DFT results

Q: What does r²SCAN give for La12Zn5Sn (Immm, #71)?
A: The E_f is -0.27 eV/atom.

Task: estimate the r²SCAN result for SrCa2PdO5 (Immm).
Answer: E_f -2.30 eV/atom

Q: What does r²SCAN give for Fe3Rh (Fm-3m)?
A: The E_f is -0.14 eV/atom.

Q: What does r²SCAN give for ZnP4O11 (P-1, #2)?
A: The E_f is -2.18 eV/atom.

Q: What does r2SCAN+rVV10 give for Cs4VS4 (P42/nmc, #137)?
A: The E_f is -1.39 eV/atom.

Task: estimate the r²SCAN result for Ba2Mg4Zn3Ga (P-4m2, #115).
Answer: E_f -0.15 eV/atom

Task: estimate the r2SCAN+rVV10 result for C14H10Cl2N2 (P21/c, #14).
Answer: E_f 0.02 eV/atom

Q: What does r²SCAN give for La8CoIn2 (C2/m, #12)?
A: The E_f is -0.28 eV/atom.

Task: estimate the r2SCAN+rVV10 result for Rb3Ac3PuS8 (R-3m, #166).
Answer: E_f -2.08 eV/atom

Q: What does r²SCAN give for HfZr12Bi3 (Pmmm, #47)?
A: The E_f is -0.21 eV/atom.

Task: estimate the r²SCAN result for La4RuRh (P21/c, #14).
Answer: E_f -0.45 eV/atom

Q: What does r²SCAN give for Li2CdNpF8 (I-4, #82)?
A: The E_f is -3.35 eV/atom.

Q: What does r²SCAN give for Ba5Pd2Ag (I4/mcm, #140)?
A: The E_f is -0.38 eV/atom.

Q: What does r²SCAN give for Y2ScCSb (P4/mmm, #123)?
A: The E_f is -0.81 eV/atom.

Task: estimate the r2SCAN+rVV10 result for Cs2NiFeS4 (Fddd).
Answer: E_f -0.95 eV/atom

Task: estimate the r2SCAN+rVV10 result for Rb2LaNdS4 (P2/m).
Answer: E_f -2.16 eV/atom

Task: estimate the r²SCAN result for LuTl3 (Pm-3m, #221).
Answer: E_f -0.17 eV/atom

Q: What does r²SCAN give for CuAgIn2 (Imm2, #44)?
A: The E_f is 0.02 eV/atom.

Q: What does r²SCAN give for LaAlUO6 (P-31c, #163)?
A: The E_f is -3.41 eV/atom.

Q: What does r²SCAN give for La2Pt4GeAs3 (P-4m2, #115)?
A: The E_f is -1.02 eV/atom.

Task: estimate the r²SCAN result for Ba3ZnOs2O9 (P63/mmc).
Answer: E_f -2.13 eV/atom

Q: What does r²SCAN give for Ca2CuGeSi2 (Fmmm, #69)?
A: The E_f is -0.58 eV/atom.

Q: What does r2SCAN+U give for CuMgP2O7 (C2, #5)?
A: The E_f is -2.38 eV/atom.

Task: estimate the r²SCAN result for Sc3ZrNi (C2/m, #12).
Answer: E_f -0.14 eV/atom

Task: estimate the r²SCAN result for La2Rh3Zn (R-3m, #166).
Answer: E_f -0.74 eV/atom

Q: What does r²SCAN give for Co3Ni8 (C2/m, #12)?
A: The E_f is 0.00 eV/atom.

Q: What does r²SCAN give for Ce2Cr2Si2C (C2/m, #12)?
A: The E_f is -0.49 eV/atom.

Task: estimate the r²SCAN result for Cu3Ag2Au2 (C2/m, #12).
Answer: E_f 0.00 eV/atom

Task: estimate the r2SCAN+rVV10 result for Cs2FeMoS4 (Fddd, #70).
Answer: E_f -1.11 eV/atom

Task: estimate the r²SCAN result for CrFe2Rh5 (Pbam, #55).
Answer: E_f -0.14 eV/atom

Q: What does r²SCAN give for LaCuAgIn (F-43m, #216)?
A: The E_f is -0.33 eV/atom.

Task: estimate the r²SCAN result for Fr2BaNb2O7 (C2/m, #12).
Answer: E_f -2.79 eV/atom